Q: What does r²SCAN+D3(BJ) give for the Sb_Se defect (site 1 of 5) in Mg2Cd4SSe5 (space group Pm) (site fraction 1/10) (remark: doubtful: it includes the strain energy of another functional's geometry)?
A: The energy of substitution is 3.08 eV.